F1 Sb3 Sr5 [#140], 121Sb Mössbauer effect
functional: r²SCAN+rVV10
mean isomer shift against InSb: 1.41 mm/s

Al1 Ba1 Si1 [#194]
functional: r²SCAN
mean Bader charge (Ba): 1.16 e
mean Bader charge (Al): 1.14 e
mean Bader charge (Si): -2.30 e

Ga1 Hf2 Ni6 [#164]
functional: r²SCAN
unscreened plasma energy of free electrons: 3.52 eV
least unscreened plasma energy over polarisations: 3.07 eV
lowest plasmon: 15.23 eV
plasmonic quality −ε1/ε2 at 633 nm: 0.17
sunlight absorbed by an opaque piece: 38 %
daylight through a 10 nm film: 19 %

Br6 K2 Ni1 [#225]
functional: r²SCAN+U+rVV10
electrons per atom (filled shells, K 3p): 6.0
band centre from the Fermi level (filled shells, K 3p): -12.29 eV
electrons per atom (filled shells, Ni 3d): 8.4
band centre from the Fermi level (filled shells, Ni 3d): -3.50 eV
electrons per atom (filled shells, Br 4p): 5.4
band centre from the Fermi level (filled shells, Br 4p): -1.75 eV

As1 Cr1 P1 [#12]
functional: r²SCAN
formation energy: -0.20 eV/atom

RuP3 [P-1]
functional: r²SCAN
r2SCAN gap without the coupling: 1.18 eV

Br8 Ga2 Pb1 [#12]
functional: r²SCAN shifted to the HSE06 gap with spin–orbit coupling
refractive index at 589 nm (along b): 1.93
refractive index at 589 nm (at 24° from c): 2.02
refractive index at 589 nm (at 17° from a): 2.06

Pt5 Rh1 V2 [#38]
functional: r²SCAN
log moment slope with log volume: 5.29
hydrostatic bulk modulus: 257 GPa

Fe2 Ir1 Ni8 [#12]
functional: r²SCAN
elastic constant (C46): 3.1 GPa

Ga2 Ni9 Te1 [#123]
functional: r²SCAN
states at the Fermi level per eV per atom of its element (Ni 3d): 0.76
states at the Fermi level per eV per atom of its element (Ga 4s): 0.018
states at the Fermi level per eV per atom of its element (Ga 4p): 0.10
states at the Fermi level per eV per atom of its element (Te 5s): 0.024
states at the Fermi level per eV per atom of its element (Te 5p): 0.33

geversite (platinum diantimonide)
functional: r²SCAN
mean Bader charge (Pt): -0.88 e
mean Bader charge (Sb): 0.44 e

Ca1 Ga2 Ni1 Ru1 [#119]
functional: r²SCAN
electrons per atom (filled shells, Ni 3d): 8.9
band centre from the Fermi level (filled shells, Ni 3d): -1.66 eV
electrons per atom (filled shells, Ru 4d): 7.6
band centre from the Fermi level (filled shells, Ru 4d): -2.04 eV
electrons per atom (filled shells, Ga 4s): 1.3
band centre from the Fermi level (filled shells, Ga 4s): -6.79 eV

C13H4F5N [#2]
functional: r²SCAN+rVV10
mean Bader basin volume (C): 9.0 Å³
mean Bader basin volume (H): 6.0 Å³
mean Bader basin volume (N): 14.8 Å³
mean Bader basin volume (F): 15.2 Å³

FePO4·2H2O [P21/c]
functional: HSE06
theoretical band gap: 4.07 eV

Al4 Ba3 Cu4 [#217]
functional: r²SCAN
remark: elastically unstable
density: 4.99 g/cm³

O4 Pt1 Zn2 [#95]
functional: HSE06
theoretical band gap: 3.51 eV